When triclinic BeCdGeSO3 in P1 is calculated with DFT (PBEsol), the incompressibility is 85 GPa. When monoclinic BaGeAs2O8 in C2/m ((001) plane strained biaxially by -1%) is calculated with DD-r²SCANH, the calculated band gap Eg is 7.14 eV. We ran SG4 on orthorhombic V2CuRuNi2Ga2 in C222 and found that its average DOS within approximately ±0.2 eV of the Fermi level is 0.849 states/eV per atom. We ran DFT (PBEsol) on MgBe2SeS2 in Cc and found that its mean atomic volume is 17.6 Å3/atom.